With MACE-MPA-0+D3(BJ) (machine-learned potential), we obtain for a 2D form of HfZrS4 in P2/m (2-layer slab) a cleaving energy of 0.40 J/m².

With DFT (LDA), we obtain for Si2GeO6 in C222 (remark: doubtful: it includes the strain energy of another functional's geometry) a mixing energy relative to SiO2 and GeO2 in the P6222 structure of 2.632 meV/atom.

Calculations on the (0001) surface of β-Ge3N4 in P63/m (4.6 Å film) with PET-OMAD-S+D3(BJ) (machine-learned potential) yield an E_surf of 2.45 J/m².

With MACE-MPA-0 (machine-learned potential), we obtain for EuCd2As2 in P-3m1 an enthalpy of formation of -0.64 eV atom⁻¹.